DFT results

compound	symmetry	case	theory	remark	result
LaYO3	P3m1	-	GGA-PBEsol	-	volume 14.6 Å³ per atom
Hf2Ti2CN3	Cm	-0.8% biaxial strain in the (001) plane	revTPSS	-	density of states within about 0.2 eV of the Fermi level 0.345 states/eV per atom
KInS2	R-3m	+0.75% biaxial strain in the (0001) plane	GGA-PBEsol	-	hole mass (harmonic mean over directions) 0.671 m_e; energy relative to the unstrained cell 0.801 meV/atom; mean in-plane stress, positive in tension 0.773 GPa
Co1 Ge1 Na2 O4	Pmn2₁	+2% biaxial strain in the (100) plane, other dimensions held	GGA-PBEsol	-	magnetic moment 0.38 μB per atom
Ge3 Si2 Sn1	P3m1	-1% uniaxial strain along [0001]	GFN1-xTB (tight binding)	without LO-TO splitting	highest zone-center phonon 356 cm⁻¹
CuAl2B6	C2/m	-2.4% biaxial strain in the (001) plane	PET-OMat-S (machine-learned potential)	-	volume 8.3 Å³ per atom
stannite copper cadmium tin selenide	I-42m	-0.5% biaxial strain in the (001) plane	GGA-PBEsol	-	energy relative to the unstrained cell 0.326 meV/atom
Ge2 Si1 Sn1	R-3m	+2.25% biaxial strain in the (0001) plane, other dimensions held	AM05	-	density of states within about 0.2 eV of the Fermi level 0.158 states/eV per atom
FeCo2NiB4	Pm	-4.5% biaxial strain in the (100) plane	revPBE	-	density of states within about 0.2 eV of the Fermi level 0.280 states/eV per atom; spin polarisation near the Fermi level -19.51 %; largest spin moment on one atom 0.388 μB
Ba2SnTiO6	Fm-3m	+1% uniaxial strain along [001]	WC	-	theoretical smallest direct gap 2.790 eV
As3 In4 Sb1	P-43m	-	GGA-PBE	-	bulk modulus 45 GPa
stannous oxide (SnO)	-	2D slab	r²SCAN	-	electron affinity 2.30 eV